Calculations on an N vacancy plus F close to the interface between SiO2 and the (1-100) face of GaN (0.5 Å into the GaN from interface 1) with DFT-r2SCAN (remark: one site in one model; includes a wider rearrangement of the stack; not checked against measurements) yield a binding energy (positive if bound) relative to interstitial F 5.2 Å into the GaN, Fermi level at mid-gap of GaN of 3.34 eV.